Simulation summary

1. Ba3Zn2As4 (C2/m): r²SCAN+rVV10, harmonic RMS displacement of Zn along one axis at 298 K (r2SCAN) 0.108 angstrom
2. cubic zinc sulfide: r²SCAN+rVV10, harmonic RMS displacement of Zn along one axis at 298 K (r2SCAN) 0.102 angstrom
3. YAu2Zn3 (P6/mmm), element: Zn: r²SCAN, harmonic RMS displacement of Zn along one axis at 298 K (r2SCAN) 0.131 angstrom